Formula	Space group	System	Functional	Remark	Result
reaction Al(hfac)Cl2* → AlCl2* + hfac* on Al-terminated θ-CuAl2(001)	-	hfac: hexafluoroacetylacetonate	harmonic transition-state theory on optB88-vdW//rev-vdW-DF2	the same calculation in rev-vdW-DF2 missed its lab check on barriers; DFT didn't follow the whole path	log10 of the forward rate constant in s⁻¹ at 200 °C 3.7; log10 of the forward rate constant in s⁻¹ at 300 °C 5.5; log10 of the forward rate constant in s⁻¹ at 400 °C 6.7; log₁₀ of the surface reaction probability per collision from the gas phase at 300 °C 0.0
adsorbate-free anatase TiO$_2$(101)	-	ordered monolayer of the alcohol C18H38O (R-OH → RO* + H*, R = octadecyl, H* on a surface anion), 5.17 molecules per nm², 2 per cell	optB88-vdW on rev-vdW-DF2 geometries	not checked against measurements; protons moved, so the layer isn't quite the equation's product	average reaction energy per adsorbate (uncoated surface and gas as reference, negative = favourable) -3.14 eV
N_S in a puckered GeS single layer without substrate	-	-	r2SCAN+rVV10	a lower bound, as the guest's own compounds aren't counted; not checked against measurements	E$_{form}$ of the neutral defect, Ge-rich, N reference: N$_2$ gas 1.57 eV; E$_{form}$ of the neutral defect, S-rich, N reference: N$_2$ gas 1.89 eV
amorphous Ta$_2$O$_5$ network	-	reaction Ta-O + NH3 → Ta-NH2 + H-O of one molecule with one Ta-O bond, at one 2.13 Å bond picked as typical, with the attacked Ta bonded to 6 O, and the leaving O to 3 Ta at angles of 98° and 147° to the bond	PBE0-D3(BJ) on r2SCAN+rVV10 geometries	a learned potential made the glass; the attacked bond doesn't fully break	calculated Γ-point band gap of the cell at the transition state 4.69 eV; calculated zone-center band gap of the reacted supercell 5.54 eV
BaTiO3	P4mm	tetragonal perovskite structure, in tension along [100], other stresses relaxed	RPBE	not checked against measurements; in r2SCAN the structure is unstable, or nearly so, even before it's strained; earlier instabilities weren't tested	nominal tensile strain at the stress maximum 25 %
Cl⁺ fragment ion production via e⁻ + RuCl2Br2 → RuClBr2 + Cl⁺ + 2e⁻ in the gas phase	-	-	ωB97M-V//ωB97X-D3(BJ)	not checked against measurements	reaction threshold energy from thermochemistry at 0 K 15.41 eV
hexagonal La$_2$O$_3$	P$\bar{3}$m1, no. 164	oxygen vacancy, charge -1, spin 1/2, on the O site with 6 La at a mean 2.73 Å, about C3v symmetry	PBEsol on HSE06 geometries	this charge is never the stable one; the defect's images may have set the spin's place	integrated spin density summed over all La sites 0.57 electrons; integrated spin density summed over all O sites 0.43 electrons
In-Ga-Zn oxide (amorphous, 4:2:3 metal atomic ratio)	-	Ga atom (bonded to 4 O; 3.26 Å from the defect) at an O vacancy (charge 0; the missing O was bonded to 2 In and 1 Ga; nearest metals Ga at 1.6 Å, In at 1.8 Å, In at 1.9 Å, In at 3.1 Å and Ga at 3.3 Å)	r2SCAN	not checked against measurements; a learned potential made the glass; with the core hole its sign may differ	initial-state chemical shift of the Ga 1s binding energy from its mean in the defect-free film -0.14 eV; initial-state Ga 1s core-level shift (CLS) from the same atom's binding energy in the pristine structure -0.02 eV